Computed values

[perturbation theory (r2SCAN)] thallium calcium telluride (Tl2CaTe2) [R-3m, No. 166], temperature: 600, bands: hse06, carriers: holes, doping: 19: ε∞ (AMSET input) = 9.2
[perturbation theory (r2SCAN)] SnGeTeS [R3m, No. 160], temperature: 300, bands: hse06, carriers: holes, doping: 19: ε∞ (AMSET input) = 24.8
[perturbation theory (r2SCAN)] KNa3InGa3BiSb15 [Pm, No. 6], temperature: 600, bands: hse06, carriers: electrons, doping: 19: ε∞ (AMSET input) = 14.0
[perturbation theory (r2SCAN)] Se2S [P2_1/c, No. 14], temperature: 900, bands: hse06, carriers: electrons, doping: 19: ε∞ (AMSET input) = 5.9
[perturbation theory (r2SCAN)] mercury telluride (HgTe6) [C2, No. 5]: ε∞ (AMSET input) = 24.2
[perturbation theory (r2SCAN)] HgAl2GeAs4 [I-42m], temperature: 600, bands: hse06, carriers: electrons, doping: 19: ε∞ (AMSET input) = 12.1
[perturbation theory (r2SCAN)] MgSb2I2 [P-3m1, No. 164], temperature: 600, bands: hse06, carriers: holes, doping: 19: ε∞ (AMSET input) = 6.8
[perturbation theory (r2SCAN)] Cu2HgSiTe4 [I-42m], temperature: 600, bands: hse06, carriers: holes, doping: 19: ε∞ (AMSET input) = 13.6
[perturbation theory (r2SCAN)] AsTe2 [P2_1/c, No. 14], temperature: 900, bands: hse06, carriers: electrons, doping: 19: ε∞ (AMSET input) = 17.2
[perturbation theory (r2SCAN+U)] Cs2CuSbCl6 [Fm-3m, No. 225], temperature: 300, bands: hse06, carriers: electrons, doping: 19: ε∞ (AMSET input) = 4.7
[perturbation theory (r2SCAN)] SrO2 [Cmce], temperature: 600, bands: hse06, carriers: electrons, doping: 21: ε∞ (AMSET input) = 3.1
[perturbation theory (r2SCAN)] PdGeS [P213], temperature: 600, bands: hse06, carriers: holes, doping: 19: ε∞ (AMSET input) = 24.9
[perturbation theory (r2SCAN)] CdZnAs2P2 [C222_1, No. 20], temperature: 600, bands: hse06, carriers: electrons, doping: 19: ε∞ (AMSET input) = 11.8
[perturbation theory (r2SCAN)] tin phosphide (SnP2) [P-42_1m, No. 113], temperature: 900, bands: hse06, carriers: holes, doping: 19: ε∞ (AMSET input) = 14.4
[perturbation theory (r2SCAN)] cinnabar (mercury sulfide), temperature: 900, bands: hse06, carriers: electrons, doping: 19: ε∞ (AMSET input) = 7.6
[perturbation theory (r2SCAN)] Ag3Sn2Ge3P6 [I-43m, No. 217], temperature: 900, bands: hse06, carriers: electrons, doping: 19: ε∞ (AMSET input) = 20.7
[perturbation theory (r2SCAN)] MgPo (magnesium polonide) [P6_3/mmc, No. 194], temperature: 900, bands: hse06, carriers: electrons, doping: 19: ε∞ (AMSET input) = 9.9
[perturbation theory (r2SCAN)] magnesium niobium selenide (MgNb4Se8) [F-43m, No. 216], temperature: 600, bands: hse06, carriers: holes, doping: 19: ε∞ (AMSET input) = 13.8
[perturbation theory (r2SCAN)] barium cerium cadmium arsenide (Ba2CeCd2As4) [R-3m, No. 166], temperature: 600, bands: hse06, carriers: holes, doping: 19: ε∞ (AMSET input) = 12.7
[perturbation theory (r2SCAN)] Li5BaYCdBi2Sb2 [P3m1, No. 156], temperature: 600, bands: hse06, carriers: electrons, doping: 19: ε∞ (AMSET input) = 13.8
[perturbation theory (r2SCAN)] lithium thallium sulfide (LiTlS) [P4/nmm, No. 129], temperature: 900, bands: hse06, carriers: electrons, doping: 19: ε∞ (AMSET input) = 7.0
[perturbation theory (r2SCAN)] lanthanum copper bismuth antimonide (La3Cu3BiSb3) [C2, No. 5]: ε∞ (AMSET input) = 22.7
[perturbation theory (r2SCAN)] lithium lanthanum arsenide (Li6LaAs3) [R-3m, No. 166], temperature: 900, bands: hse06, carriers: electrons, doping: 19: ε∞ (AMSET input) = 9.7
[perturbation theory (r2SCAN)] barium gold phosphide (Ba2AuP) [I4_1/amd, No. 141]: ε∞ (AMSET input) = 9.6